{"formula": "NiCl2 on Al/Ni-terminated NiAl(110) with 22.4 preadsorbed Ni atoms per nm²", "case": "lateral cell area: 0.94 nm²", "xc": "rev-vdW-DF2", "remark": "the surface itself rearranges; the layer rearranges into a higher form than its reference, and a lower one may exist; an adsorbed state may be short-lived", "shortest adsorbate-surface Ni-Ni bond length [Å]": 2.40, "shortest interfacial Cl–Ni bond, adsorbate Cl to surface Ni [Å]": 2.18, "longest intra-adsorbate Ni-Cl bond length [Å]": 2.31}